formula & case & theory & remark & result \\
\hline
atomic H adsorbed on Ru(0001) precovered with 1.3 cymene per nm² & 1.59 nm² cell, cymene: p-cymene & rev-vdW-DF2 & - & net charge of the adsorbed species by Bader analysis -0.28 e; change in work function due to adsorption 0.00 eV; largest harmonic frequency of the adsorbed species 1080 cm⁻¹ \\
Co(CH3N(CH2)CH2CH2N(CH3)CH3)Cl2 adsorbed on Si-terminated CoSi2(111) & - & rev-vdW-DF2 & - & net charge of the adsorbed species by Bader analysis -1.47 e; work-function difference between the surface with and without the adsorbate, one adsorbate per 1.49 nm² -1.16 eV; largest harmonic frequency of the adsorbed species 3063 cm⁻¹ \\
hexafluorobutadiene adsorbed on fluorinated wurtzite ZnO(10-10), with 11.9 F per nm² & 0.75 intact molecules per nm² & r2SCAN+rVV10 & the surface is metastable, as it has a lower form; a bond of the surface opens & net charge of the adsorbed species by Bader partitioning -0.04 e; vacuum-level change caused by the adsorbate -0.03 eV \\
SiF2I adsorbed on the (111) facet of NiSi2 with Si as the terminating layer & - & rev-vdW-DF2 & - & net charge of the adsorbed species by Bader analysis -0.24 e; work-function difference between the surface with and without the adsorbate, one adsorbate per 1.15 nm² 0.32 eV; largest harmonic frequency of the adsorbed species 876 cm⁻¹ \\
O3 on rutile TiO2(110) with a fluorinated surface of 5.2 terminal and 5.2 bridging F per nm² & 0.87 intact molecules per nm² & r2SCAN+rVV10 & the surface is metastable, as it has a lower form & net charge of the adsorbed species by Bader partitioning 0.01 e; vacuum-level change caused by the adsorbate -0.20 eV \\
N/m-HfO2(001) (bare surface) & coverage of 0.95 nm⁻² & r2SCAN+rVV10 & the surface is metastable, as it has a lower form; a bond of the surface opens & net charge of the adsorbed species by Bader partitioning -0.54 e; vacuum-level change caused by the adsorbate 0.02 eV; adsorbate spin magnetic moment from Hirshfeld partitioning (absolute value) 0.65 μ_B \\
SiMe3Cl adsorbed on β-Si3N4(0001) with 6.0 OH and 6.0 NH per nm² & 0.67 intact molecules per nm² & r2SCAN+rVV10 & the surface is metastable, as it has a lower form & net charge of the adsorbed species by Bader partitioning 0.04 e; vacuum-level change caused by the adsorbate -0.69 eV \\
NH/Rh(211) & - & rev-vdW-DF2 & - & net charge of the adsorbed species by Bader analysis -0.52 e; work-function difference between the surface with and without the adsorbate, one adsorbate per 1.07 nm² -0.26 eV; largest harmonic frequency of the adsorbed species 3325 cm⁻¹ \\
CH3O adsorbed on Mo(321) & - & rev-vdW-DF2 & - & net charge of the adsorbed species by Bader analysis -0.60 e; work-function difference between the surface with and without the adsorbate, one adsorbate per 1.11 nm² -0.30 eV; largest harmonic frequency of the adsorbed species 3005 cm⁻¹ \\
Mo(NH2)Cl bound to the (001) face of β-Mo2N terminated by both molybdenum and nitrogen & - & rev-vdW-DF2 & the program warned about an electronic state & net charge of the adsorbed species by Bader analysis -0.51 e; work-function difference between the surface with and without the adsorbate, one adsorbate per 1.08 nm² -0.27 eV; largest harmonic frequency of the adsorbed species 3404 cm⁻¹ \\
SiH2(NHtBu)2 adsorbed on fluorinated β-Ga2O3(010), with 2.9 terminal F and 8.7 bridging F per nm² & 0.49 intact molecules per nm² & r2SCAN+rVV10 & the surface is metastable, as it has a lower form; at best metastable, as a reacted form is lower in r2SCAN+rVV10; a bond of the surface opens & net charge of the adsorbed species by Bader partitioning 0.34 e; vacuum-level change caused by the adsorbate -0.79 eV \\
AlCl3 adsorbate on the clean (111) surface of aluminum & 0.91 intact molecules per nm² & r2SCAN+rVV10 & some Bader basins are ill defined & net charge of the adsorbed species by Bader partitioning -1.08 e \\
Si(OH)(OtBu)3 adsorbed on bare Cu(111) & coverage 0.67 per nm², intact & r2SCAN+rVV10 & - & net charge of the adsorbed species by Bader partitioning -0.05 e; adsorbate-induced work function change -1.03 eV \\
Ru(chd)(CO)2 adsorbed on Al-terminated RuAl(100) & chd: 1,3-cyclohexadiene & rev-vdW-DF2 & - & net charge of the adsorbed species by Bader analysis -2.02 e; work-function difference between the surface with and without the adsorbate, one adsorbate per 1.61 nm² 0.41 eV; largest harmonic frequency of the adsorbed species 3063 cm⁻¹ \\
CoCp(CO)2 adsorbed on TiN(111), with a full layer of O in the places of the next N, and H on one O in three & 1.08 intact molecules per nm² & r2SCAN+rVV10 & an idealized termination & net charge of the adsorbed species by Bader partitioning 0.06 e; adsorbate-induced work function change -0.51 eV \\
Al(CH3CH(CH2)CH3)Cp adsorbed on Al/Sc-terminated Al3Sc(111) & - & rev-vdW-DF2 & - & net charge of the adsorbed species by Bader analysis -0.39 e; work-function difference between the surface with and without the adsorbate, one adsorbate per 2.03 nm² -0.30 eV; largest harmonic frequency of the adsorbed species 3130 cm⁻¹ \\
(benzene)(1,3-cyclohexadiene)ruthenium adsorbed on bare Co(0001) & 1.19 intact molecules per nm² & r2SCAN+rVV10 & partly dissociated, with a bond stretched by over 18% & net charge of the adsorbed species by Bader partitioning -0.58 e; adsorbate-induced work function change -1.76 eV; adsorbate spin magnetic moment from Hirshfeld partitioning (absolute value) 0.08 μ_B \\
SiHCl2 adsorbed on Si-terminated TiSi(210) (axes b < c < a) & - & rev-vdW-DF2 & - & net charge of the adsorbed species by Bader analysis -0.71 e; work-function difference between the surface with and without the adsorbate, one adsorbate per 0.97 nm² 0.23 eV; largest harmonic frequency of the adsorbed species 2073 cm⁻¹ \\
CF2 adsorbed on hydroxylated rutile SnO2(110), with 4.7 terminal OH and 4.7 bridging OH per nm² & coverage 0.78 per nm², intact & r2SCAN+rVV10 & at best metastable, as a reacted form is lower in r2SCAN+rVV10; a bond of the surface opens & net charge of the adsorbed species by Bader partitioning 0.13 e; vacuum-level change caused by the adsorbate 0.05 eV \\
ZrCp2Cl2 adsorbed on hydroxylated α-Al2O3(0001), with 15.3 bridging OH per nm² & 0.73 intact molecules per nm² & r2SCAN+rVV10 & - & net charge of the adsorbed species by Bader partitioning 0.00 e; vacuum-level change caused by the adsorbate 0.62 eV \\
TaNI2 adsorbate on an ε-TaN(10-11) slab with N termination & - & rev-vdW-DF2 & some starts fell apart, so it may be short-lived & net charge of the adsorbed species by Bader analysis -0.94 e; work-function difference between the surface with and without the adsorbate, one adsorbate per 1.12 nm² 0.32 eV; largest harmonic frequency of the adsorbed species 719 cm⁻¹ \\
ZnEt2 adsorbed on α-cristobalite SiO2(101) with 2.4 OSiMe3 and 2.4 OH per nm² & 0.61 intact molecules per nm² & r2SCAN+rVV10 & distant slab atoms move, so it may depend on the cell's size; one of several forms of this termination & net charge of the adsorbed species by Bader partitioning 0.02 e; vacuum-level change caused by the adsorbate 0.15 eV \\
HCO adsorbed on the (110) facet of Mo3Si with Si as the terminating layer & - & rev-vdW-DF2 & - & net charge of the adsorbed species by Bader analysis -1.15 e; work-function difference between the surface with and without the adsorbate, one adsorbate per 1.35 nm² 0.07 eV; largest harmonic frequency of the adsorbed species 2913 cm⁻¹ \\
c-CCH2CH2CHCCHCH2CH/Ir(111) & - & rev-vdW-DF2 & - & net charge of the adsorbed species by Bader analysis -0.40 e; work-function difference between the surface with and without the adsorbate, one adsorbate per 1.03 nm² -1.17 eV; largest harmonic frequency of the adsorbed species 2969 cm⁻¹ \\
butanal adsorbed on amorphous Si2N2O with 1.7 NH2, 3.4 OH and 3.4 NH per nm² & 0.85 intact molecules per nm² & r2SCAN+rVV10 & one small patch, and a learned potential made the glass; the surface is metastable, as it has a lower form & net charge of the adsorbed species by Bader partitioning -0.42 e; vacuum-level change caused by the adsorbate -0.31 eV \\
cyclo[C(CH2CH3)(SiH)CHCHCHCH] adsorbed on Ni/Si-terminated NiSi(111) & - & rev-vdW-DF2 & the surface itself rearranges & net charge of the adsorbed species by Bader analysis -0.99 e; work-function difference between the surface with and without the adsorbate, one adsorbate per 1.16 nm² -0.50 eV; largest harmonic frequency of the adsorbed species 3098 cm⁻¹ \\
SiH3SiH2SiH2 adsorbed on the Si-terminated (10-11) surface of hexagonal MoSi2 & - & rev-vdW-DF2 & a bond is so stretched that an adsorbate may be little more than its pieces; some starts fell apart, so it may be short-lived & net charge of the adsorbed species by Bader analysis -0.58 e; work-function difference between the surface with and without the adsorbate, one adsorbate per 1.07 nm² -0.31 eV; largest harmonic frequency of the adsorbed species 2161 cm⁻¹ \\
F adatom on the clean buckled-dimer Ge(100)-p(2×2) surface & coverage of 0.78 nm⁻² & r2SCAN+rVV10 & - & net charge of the adsorbed species by Bader partitioning -0.73 e; vacuum-level change caused by the adsorbate 0.28 eV; adsorbate spin magnetic moment from Hirshfeld partitioning (absolute value) 0.00 μ_B \\
adsorbed atomic Br on the Si termination of C54-TiSi2(111) with Si preadsorbed at 18.4 atoms nm⁻² & lateral cell area: 1.36 nm² & rev-vdW-DF2 & the surface itself rearranges; the layer rearranges into a lower form than its reference; an adsorbed state may be short-lived; the layer is metastable & net charge of the adsorbed species by Bader analysis -0.64 e; change in work function due to adsorption 0.27 eV; largest harmonic frequency of the adsorbed species 194 cm⁻¹ \\
TiCl4 on GaN(10-10) capped by one F per surface Ga and one H per surface N & 1.01 intact molecules per nm² & r2SCAN+rVV10 & at best metastable, as a reacted form is lower in r2SCAN+rVV10 & net charge of the adsorbed species by Bader partitioning 0.02 e; vacuum-level change caused by the adsorbate 0.54 eV \\
CH3C(O)CC(CH3)O adsorbed on Al/Ni-terminated NiAl(110) & - & rev-vdW-DF2 & - & net charge of the adsorbed species by Bader analysis -1.32 e; work-function difference between the surface with and without the adsorbate, one adsorbate per 0.94 nm² -0.93 eV; largest harmonic frequency of the adsorbed species 3078 cm⁻¹ \\
SiBr3(ads) on Si-terminated WSi2(112), tetragonal phase & - & rev-vdW-DF2 & - & net charge of the adsorbed species by Bader analysis -0.29 e; work-function difference between the surface with and without the adsorbate, one adsorbate per 1.24 nm² 0.35 eV; largest harmonic frequency of the adsorbed species 432 cm⁻¹ \\